Computed values

With optB88-vdW//r2SCAN+rVV10, we obtain for dicarbonyl(cyclopentadienyl)cobalt adsorbed on a full inhibitor layer of aniline (bound by aniline → C6H6N* + ½ H2; 5.4 per nm²), less one molecule per cell, on bare Cu(111) (1.48 nm² cell) (remark: not checked against measurements) a molecular adsorption energy (negative if bound) of -0.59 eV. Calculations on HfCl4 adsorbed on a full inhibitor layer of (3-aminopropyl)triethoxysilane (bound by APTES → SiC9H22NO3* + H*; 1.7 per nm²) on amorphous Si3N4 with 4.3×10¹⁴ cm⁻² NH2 and 4.3×10¹⁴ cm⁻² NH (1.16 nm² supercell) with rev-vdW-DF2//r2SCAN+rVV10 (remark: not checked against measurements; one patch of a glass that a learned potential made; the reference layer relaxed to a lower form; the slab has a lower form) yield a molecular adsorption energy (negative if bound) of -1.63 eV. With r2SCAN+rVV10, we obtain for bis(cyclopentadienyl)nickel adsorbed on a full inhibitor layer of aniline (bound by aniline → C6H6N* + ½ H2; 4.5 per nm²) on clean TiN(100) (1.78 nm² supercell) (remark: not checked against measurements; its electronic state is in doubt) a molecular adsorption energy (negative if bound) of -0.49 eV. Calculations on NH3 adsorbed on a full inhibitor layer of butanethiol (bound by BuSH → C4H9S* + ½ H2; 6.1 per nm²) on clean W(110) surface (1.48 nm² supercell) with RPBE//r2SCAN+rVV10 (remark: r2SCAN+rVV10 missed its lab check on layers' densities and losses; includes a rearrangement of the surface) yield a molecular adsorption energy (negative if bound) of 0.94 eV. With rev-vdW-DF2//r2SCAN+rVV10, we obtain for (cyclopentadienyl)tris(dimethylamido)hafnium adsorbed on a full inhibitor layer of 1-octanethiol (bound by OctSH → C8H17S* + ½ H2; 5.7 per nm²), less one molecule per cell, on bare Ru(0001) (1.57 nm² cell) (remark: not checked against measurements; the reference layer relaxed to a lower form) a molecular adsorption energy (negative if bound) of -0.54 eV. Calculations on bis(cyclopentadienyl)ruthenium adsorbed on fluorine-functionalized amorphous SiO2 at a coverage of 4.1 F/nm² (1.45 nm² supercell) with HSE06-D3(BJ)//r2SCAN+rVV10 (remark: not checked against measurements; one patch of a glass that a learned potential made; the slab has a lower form) yield a molecular adsorption energy (negative if bound) of -0.72 eV. With ωB97M-V//r2SCAN+rVV10, we obtain for tetrakis(ethylmethylamido)hafnium adsorbed on Si(110), with one H on each top Si atom (1.25 nm² cell) (remark: not checked against measurements; crowded by its periodic images) a molecular adsorption energy (negative if bound) of -0.86 eV. Calculations on dicarbonyl(cyclopentadienyl)cobalt adsorbed on amorphous HfO2 with 6.7×10¹⁴ OH/cm² (1.19 nm² supercell) with HSE06-D3(BJ)//r2SCAN+rVV10 (remark: not checked against measurements; one patch of a glass that a learned potential made) yield a molecular adsorption energy (negative if bound) of -1.11 eV. With rev-vdW-DF2//r2SCAN+rVV10, we obtain for tricarbonyl(cycloheptatriene)molybdenum adsorbed on bare Co(0001) (0.84 nm² cell) (remark: this method missed its lab check on desorption) a molecular adsorption energy (negative if bound) of -2.65 eV. With HSE06-D3(BJ)//r2SCAN+rVV10, we obtain for H2 adsorbed on amorphous MoO3 with 4.1 OH per nm² (a model of molybdenum's native oxide), carrying the product of O-H* + Ru(EtCp)(NC4H4) → O-Ru(EtCp)* + pyrrole (1.46 nm² supercell) (remark: not checked against measurements; one patch of a glass that a learned potential made; the precursor's own reaction is doubtful) a molecular adsorption energy (negative if bound) of -0.13 eV. Calculations on HfCl4 adsorbed on a full inhibitor layer of butanethiol (bound by BuSH + OH* → C4H9S* + H2O; 5.5 per nm²) on hydroxylated w-ZnO(0001) with 5.6 bridging OH nm⁻² (1.44 nm² supercell) with optB88-vdW//r2SCAN+rVV10 (remark: not checked against measurements; the polar slab has an unscreened field) yield a molecular adsorption energy (negative if bound) of -0.45 eV. Calculations on bis(ethylcyclopentadienyl)ruthenium adsorbed on a full inhibitor layer of (dimethylamino)trimethylsilane (bound by SiMe3(NMe2) + H* → SiC3H9* + C2H7N; 2.5 per nm²), less one molecule per cell, on amorphous Si2N2O with 1.7 NH2, 3.4 OH and 3.4 NH per nm² (1.18 nm² cell) with rev-vdW-DF2//r2SCAN+rVV10 (remark: not checked against measurements; one patch of a glass that a learned potential made; the slab has a lower form) yield a molecular adsorption energy (negative if bound) of -0.64 eV.